## Ag2SeSnTe2 (space group Cmc2_1), substitutional N impurity at the Se site (N_Se)
r2SCAN+rVV10 with HSE06 band edges results
acceptor ionization energy (0/-1): 0.08 eV
transition level ε(0/-1) measured down from the CBM: 0.45 eV

## In4AsP3 (space group P-43m), (100) surface, ending in half a plane of AsP over 2 In
r2SCAN+rVV10 results
E_surf: 1.00 J/m²

## MgBeO2 (space group Pna21), Mg vacancy
r2SCAN with HSE06 band edges results
no. of unpaired e⁻ (charge -1): 1
no. of unpaired e⁻ (charge -2): 0.00

## SrV2O6 (space group C2/m), Li on Sr's site
r2SCAN with HSE06 band edges results
remark: further charges may be stable; The perfect crystal gains by a distortion that a defect or a carrier set off in another calculation, so it is probably unstable at 0 K, and these numbers are for the undistorted form
transition level ε(+2/+1) measured from the VBM: 1.33 eV
transition level ε(+2/+1) measured down from the CBM: 2.67 eV
transition level ε(+1/-1) measured from the VBM: 1.35 eV
transition level ε(+1/-1) measured down from the CBM: 2.64 eV

## PdScSi (space group Pnma), (001) slab, Pd termination above Si
r2SCAN results
E_surf: 1.86 J/m²

## BaCuS3 (space group P21), (001) surface, ending in S over S and Ba
r2SCAN+rVV10 results
E_surf: 0.43 J/m²

## indium nitride
r2SCAN results
formation enthalpy: -0.10 eV/atom
experimental value: formation enthalpy = -4.2 kcal/mol (298 K)

## PdGeO4 (space group C2/m), samarium dopant on a palladium site, at the chemical potentials of the host's decomposition phases
r2SCAN+rVV10 with HSE06 band edges results
remark: further charges may be stable
E_form (E_F at midgap): 3.47 eV

## Tutton salt Cs2Fe(SO4)2·6H2O, (10-2) slab, a half layer of H termination above a half layer of H and H, from the bulk band edges
r2SCAN+U results
VBM depth below vacuum: 4.52 eV

## aluminum nitride, Au_i diffusion, singly negative
HSE06 results
remark: this method missed its lab check
hopping barrier within the (0 0 1) plane: 0.46 eV

## Y2(SO4)3 (space group R-3c), (0001) surface, ending in Y over 3 O, from the bulk band edges
r2SCAN results
conduction band minimum below the vacuum level: 0.92 eV

## B2NiPt3 (space group C2/m), (20-1) slab, Pt termination above PtB
r2SCAN results
surface relaxation Δz of the outer Pt atoms (relative to the slab center, outward positive): -0.17 Å

## Pd2Si2Tb (space group I4/mmm), (101) slab, Tb termination above Pd
r2SCAN results
E_vac − E_F: 2.51 eV

## CuZnTi(PO4)3 (space group R3c), neutral O vacancy, site 18b at 0.13 0.47 0.12, O-rich
r2SCAN results
change in total magnetic moment: 0.0 Bohr magnetons

## wolframite-type magnesium tungstate (space group P2/c), O vacancy hopping, ion charge: -2, path: the easiest
r2SCAN on a learned potential's paths results
E_m: 1.26 eV

## chalcopyrite Ga2AsP (space group I-42d), interstitial P
HSE06 results
transition level ε(+1/0) measured from the VBM: 0.98 eV
donor ionization energy (+1/0): 1.07 eV
acceptor ionization energy (0/-1): 1.02 eV
transition level ε(0/-1) measured down from the CBM: 1.03 eV